{"formula": "OsC2O2I2", "sg": "No. 43", "xc": "r²SCAN+rVV10", "formation energy from the elements [eV atom⁻¹]": -0.56}
{"formula": "CsCdZn3Ga3Al2Te3Se9", "sg": "P1", "case": "(1-11) surface", "xc": "r²SCAN+rVV10", "specific surface energy [J/m²]": 0.57}
{"formula": "Li2Rh3Sn", "sg": "No. 164", "xc": "r²SCAN+rVV10", "net magnetic moment μ [Bohr magnetons per atom]": 0.00}
{"formula": "Hf6Sn2C", "sg": "Fm-3m", "xc": "PBEsol", "mean atomic volume [A^3/atom]": 19.2}
{"formula": "Nb4Al4Si2C9", "sg": "P-3m1", "xc": "PBEsol", "mean atomic volume [A^3/atom]": 11.0}
{"formula": "Zn2PdO4", "sg": "No. 91", "xc": "derived from HSE06, and from the study of doping limits (r²SCAN, against HSE06's band edges)", "energy difference between the n-type and p-type doping limits [eV]": 1.39}
{"formula": "Cd7(SH)S6Cl", "sg": "No. 11", "xc": "HSE06+D3", "formation energy from the elements [eV atom⁻¹]": -0.73}
{"formula": "NbSb", "sg": "No. 194", "xc": "r2SCAN", "density [g/cm³]": 8.42, "energy above the lowest-energy combination of other phases [meV/atom]": 157, "E_coh per atom [eV atom⁻¹]": 4.69, "density of states at the Fermi level [per eV per atom]": 0.42}
{"formula": "Mn2FeNiAl4", "sg": "C2/m", "xc": "r2SCAN", "modulus of rigidity (G) [GPa]": 76, "tensile modulus [GPa]": 189}
{"formula": "Ru3Si", "sg": "No. 123", "case": "(102)-oriented surface", "xc": "r2SCAN", "workfunction [eV]": 5.12}
{"formula": "TbInSe2", "sg": "R-3m", "xc": "HSE06", "remark": "4f levels left out", "calculated minimum direct band gap [eV]": 2.04, "calculated SOC-corrected band gap [eV]": 1.21}
{"formula": "Si3C4", "sg": "No. 136", "case": "(001)-oriented surface, slab: large", "xc": "the study of adsorption in HSE06 (starting from r²SCAN's structures)", "HSE06 ΔE_ads(H) [eV]": -0.69}